Computed values

trigonal ordered W0.75Mo0.25S0.5Se1.5 (P3m1), -1% axial strain in the [1-100] direction by LDA → computed E_g 0.58 eV
orthorhombic ordered IrGe0.25Si0.75 (Pmc2_1) by PBEsol → computed E_g 0.00 eV